B2GP-PLYP-D3(BJ)//ωB97X-D3(BJ) predicts that the gas-phase dissociative ionization e⁻ + ZnMe(GeH3) → Zn(GeH3) + CH3⁺ + 2 e⁻ (remark: not checked against measurements) has a thermochemical threshold energy at 0 K of 12.70 eV.